{"formula": "Ga4P3As", "sg": "Pmm2", "xc": "LDA", "hole mass (harmonic mean over directions) [m_e]": 0.180}
{"formula": "Ca2AuN", "sg": "Fm-3m", "case": "2.5 GPa", "xc": "PBE", "remark": "doubtful: the gap is so narrow that the bands may be inverted", "hole mass (harmonic mean over directions) [m_e]": 0.223}
{"formula": "InPS4", "sg": "I-4", "case": "4 GPa", "xc": "PBEsol+D3(BJ)", "hole mass (harmonic mean over directions) [m_e]": 0.748}
{"formula": "LiPb2O6I", "sg": "Fm-3m", "case": "(111) plane strained biaxially by +3%", "xc": "PBEsol", "remark": "doubtful", "hole mass (harmonic mean over directions) [m_e]": 1.741}
{"formula": "Mg3PAs", "sg": "Pmm2", "xc": "LDA", "hole mass (harmonic mean over directions) [m_e]": 0.559, "shear modulus (Hill average) [GPa]": 28.98, "Young's modulus (Hill average) [GPa]": 73.55}
{"formula": "Y2ScInN4", "sg": "R3m", "xc": "PBE", "hole mass (harmonic mean over directions) [m_e]": 0.439}
{"formula": "Tl2Na3Ag3Se4", "sg": "Cm", "xc": "r²SCAN", "remark": "doubtful", "hole mass (harmonic mean over directions) [m_e]": 0.873}
{"formula": "LiAlHf2O6", "sg": "Pmm2", "case": "on the lattice of LiAlTi2O6", "xc": "r²SCAN", "hole mass (harmonic mean over directions) [m_e]": 2.766}
{"formula": "InAlO3", "sg": "R32", "case": "+2.25% [0001] uniaxial strain", "xc": "LDA", "remark": "doubtful", "hole mass (harmonic mean over directions) [m_e]": 1.588}
{"formula": "Sn2SiGeO8", "sg": "Pmmm", "case": "+0.5% uniaxial strain along [100]", "xc": "PBEsol", "hole mass (harmonic mean over directions) [m_e]": 1.661, "energy relative to the unstrained cell [meV/atom]": 0.253, "uniaxial stress, positive in tension [GPa]": 1.672}
{"formula": "TaNO", "sg": "C2/m", "case": "+0.8% [100] uniaxial strain", "xc": "PBEsol", "remark": "doubtful", "hole mass (harmonic mean over directions) [m_e]": 1.085}
{"formula": "HfGe2SiO8", "sg": "C2", "xc": "PBE", "remark": "doubtful", "hole mass (harmonic mean over directions) [m_e]": 3.915}
{"formula": "Sc4InN5", "sg": "R-3m", "case": "-1% [11-20] uniaxial strain", "xc": "LDA", "remark": "doubtful: the gap is so narrow that the bands may be inverted", "hole mass (harmonic mean over directions) [m_e]": 0.378}
{"formula": "KLi6BiO6", "sg": "R-3m", "xc": "PBE+D4", "hole mass (harmonic mean over directions) [m_e]": 1.769}
{"formula": "CdSnSiGeO7", "sg": "P1", "case": "+1.2% [010] uniaxial strain", "xc": "r²SCAN", "remark": "doubtful", "hole mass (harmonic mean over directions) [m_e]": 2.587}
{"formula": "LaLuNb2O8", "sg": "I-4", "xc": "RPBE", "remark": "doubtful", "hole mass (harmonic mean over directions) [m_e]": 2.229}
{"formula": "rutile titanium(IV) oxide", "sg": "P42/mnm", "case": "12 GPa", "xc": "TASK", "hole mass (harmonic mean over directions) [m_e]": 2.668, "expt.": "TiO2 (anatase, I41/amd) at ambient pressure: hole mass = 0.8 m_e (298 K)"}
{"formula": "B2NP", "sg": "P-6m2", "xc": "LDA", "hole mass (harmonic mean over directions) [m_e]": 0.082}
{"formula": "SnC", "sg": "P63mc", "case": "+1% biaxial strain in the (0001) plane", "xc": "GLLB-SC", "hole mass (harmonic mean over directions) [m_e]": 0.188}
{"formula": "SnSi4C5", "sg": "P3m1", "xc": "SCAN", "hole mass (harmonic mean over directions) [m_e]": 0.586}
{"formula": "Y2AgCuCl8", "sg": "P-4", "xc": "PW91", "remark": "doubtful", "hole mass (harmonic mean over directions) [m_e]": 3.736}
{"formula": "W2S3Se", "sg": "P3m1", "case": "+1% [11-20] uniaxial strain", "xc": "GFN1-xTB (tight binding)", "hole mass (harmonic mean over directions) [m_e]": 0.695, "energy relative to the unstrained cell [meV/atom]": 1.015, "uniaxial stress, positive in tension [GPa]": 1.842}
{"formula": "CsKF2", "sg": "R-3m", "case": "lattice fixed to that of CsAgF2", "xc": "revPBE", "remark": "doubtful", "hole mass (harmonic mean over directions) [m_e]": 3.323}
{"formula": "AlIn2GaAs4", "sg": "P-42m", "case": "+0.8% [001] uniaxial strain", "xc": "r²SCAN", "hole mass (harmonic mean over directions) [m_e]": 0.117, "energy relative to the unstrained cell [meV/atom]": 0.333, "uniaxial stress, positive in tension [GPa]": 0.542}